Calculated properties

Crystal  Space group  System  Method  Result
WFe2B3  Cmcm  -  GGA-PBE  average volume per atom 8.8 Å^3/atom
LuNi₂B₂C (lutetium nickel borocarbide)  No. 139  uniaxial ε_[110] = +1.5%, ε_⊥ = 0  rev-vdW-DF2  near-Fermi-level density of states (DOS, window half-width ≈ 0.2 eV) 0.493 states/eV per atom